Computed values

Au3Cu3Sn2 in R-3m by PBE → density ρ 12.19 g/cm³, mean NN distance 2.772 Å, lattice parameter along the a axis 4.589 Å, c lattice constant 22.83 Å, average Au-site bond length (first coordination sphere) 2.981 Å
tetragonal BaLa<sub>2</sub>HfO<sub>6</sub> in P4/mmm, No. 123 by PBEsol → density ρ 6.830 g/cm³, mean NN distance 2.367 Å, lattice parameter along the a axis 4.022 Å, c lattice constant 10.37 Å, average of the 6 shortest interatomic distances from the La site 2.335 Å
orthorhombic SnWO<sub>5</sub> in Pmn2<sub>1</sub>, No. 31 by MACE-MPA-0 (machine-learned potential) → shear modulus (VRH average) 59.68 GPa, E<sub>Hill</sub> 158.8 GPa, Poisson's ratio ν<sub>H</sub> in the Hill approximation 0.330, v<sub>L</sub> (polycrystal) 6.137 km/s, S-wave velocity of the polycrystalline material 3.090 km/s, elastic Debye temperature θ<sub>D</sub> 422.9 K
orthorhombic Na<sub>2</sub>TaNbO<sub>6</sub> in Pmm2, No. 25, at 9 GPa by PBEsol (remark: doubtful) → harmonic mean of the directional hole effective masses 1.559 m_e
orthorhombic Pb<sub>4</sub>Mg<sub>2</sub>Se<sub>4</sub>TeS in Amm2, No. 38 by PBEsol → E<sub>form</sub> -0.66 eV atom⁻¹
B2 TiRu, ε_[001] = +1%, uniaxial by PBE → calculated E<sub>g</sub> 0.00 eV [observed: unstrained TiRu (B2, Pm-3m): band gap 0 eV (a metal, no gap)]
ScBa2BiO6 in P4/mmm, P4/mmm order with 67% unlike pairs by PBEsol → relative energy taking the P4/mmm atomic ordering with 33% unlike-species pairs as zero -21.21 meV/atom
tetragonal CdBi<sub>2</sub>O<sub>6</sub> in P4<sub>2</sub>/mnm, No. 136 by MACE-MPA-0 (machine-learned potential) → bulk modulus B<sub>0</sub> 106 GPa